DFT results

A lanthanum atom occupying a dysprosium lattice site (La_Dy) in C-type Dy₂O₃ (on the 8a site with 6 O neighbours at a mean 2.28 Å) was studied in DD-RSH-CAM (remark: this charge state isn't settled), where its off-center displacement of La (charge state +2) equals 0.08 angstrom.